{"formula": "[Zr(C₅H₇O₂)₂(H₂O)₄]²⁺ in aqueous solution", "case": "square antiprismatic, singlet, ligand bound by 4 carbonyl O; ligand, in any protonation state: acetylacetonate", "xc": "ωB97M-V/SMD//B3LYP-D4 with no outer waters", "lowest Wiberg bond order from Zr to the ligand's carbonyl O": 0.53, "highest Wiberg bond order from Zr to the ligand's carbonyl O": 0.55, "lowest Wiberg bond order from Zr to water": 0.31, "highest Wiberg bond order from Zr to water": 0.34}